First-principles data

crystal & theory & remark & result \\
\hline
Fm-3m LaS(100) on P-3m1 BaMg2P2(10-11) & r2SCAN+rVV10 & this method failed a lab check: work of separation & separation work 1.07 J/m² \\
Pd4Se(100) on top of GaF3(10-11) & r2SCAN+rVV10 & this method failed a lab check: work of separation & separation work 1.01 J/m² \\
InTe(100) on top of RuSi(100) & r2SCAN+rVV10 & this method failed a lab check: work of separation & separation work 1.61 J/m² \\
Ag2O3(010) on top of cubic LaAlO3(100) & r2SCAN+rVV10 & - & separation work 1.93 J/m²; shortest interatomic distance across the interface 1.85 angstrom; interface dipole Δ 0.27 eV \\
TiAl(101) on Si3N4(0001) (β-silicon nitride structure) & r2SCAN+rVV10 & this method failed its lab check & ideal work of separation (W_sep) 3.09 J/m²; effective work of adhesion min(W_sep, 2γ_metal) 3.09 J/m²; contact angle 59 ° \\
Pm-3m ScPt(110) on Pm-3m TbHg(110) & r2SCAN+rVV10 & - & separation work 2.17 J/m²; shortest interatomic distance across the interface 2.96 angstrom; contact potential Vc 0.00 eV \\
LaRu2(111) on top of HfTe2(0001) & r2SCAN+rVV10 & - & separation work 1.41 J/m²; shortest interatomic distance across the interface 2.61 angstrom; contact potential Vc -2.07 eV \\
Mo(110) on HfO2(001) (baddeleyite structure) & r2SCAN+rVV10 & this method failed a lab check: a work of adhesion's change between two substrates & ideal work of separation (W_sep) 2.21 J/m²; effective work of adhesion min(W_sep, 2γ_metal) 2.21 J/m²; contact angle 110 ° \\
TiAl(101) deposited on GaN(10−10) & r2SCAN+rVV10 & this method failed its lab check & ideal work of separation (W_sep) 2.96 J/m²; effective work of adhesion min(W_sep, 2γ_metal) 2.96 J/m²; contact angle 63 ° \\
Fm-3m GdSb(100) on P4/nmm ZrSiSe(001) & r2SCAN+rVV10 & - & separation work 0.47 J/m²; shortest interatomic distance across the interface 3.00 angstrom; contact potential Vc -0.78 eV \\
Zr(0001) deposited on VB(101) & r2SCAN+rVV10 & - & ideal work of separation (W_sep) 4.41 J/m²; effective work of adhesion min(W_sep, 2γ_metal) 3.90 J/m²; contact angle 0 °; interfacial spacing d 1.83 angstrom \\
LaNi2(100) on top of ferroelectric orthorhombic HfO2(100) & r2SCAN+rVV10 & this method failed a lab check: work of separation & separation work 2.00 J/m² \\
Ti2GaC(0001) on top of Mg4Ta2O9(0001) & r2SCAN+rVV10 & this method failed a lab check: work of separation & separation work 2.56 J/m² \\
Immm Ti3B4(001) on Pm-3n V3Sb(100) & r2SCAN+rVV10 & - & separation work 3.70 J/m²; shortest interatomic distance across the interface 2.34 angstrom; contact potential Vc 0.48 eV \\
P63mc CuI(11-20) on Pmmn CrSBr(001) & r2SCAN+rVV10 & - & separation work 0.16 J/m²; shortest interatomic distance across the interface 3.71 angstrom; interface dipole Δ -0.55 eV \\
Au(111) deposited on baddeleyite-structured ZrO2(−111) & r2SCAN+rVV10 & this method failed a lab check: a work of adhesion's change between two substrates & ideal work of separation (W_sep) 0.76 J/m²; effective work of adhesion min(W_sep, 2γ_metal) 0.76 J/m²; contact angle 112 ° \\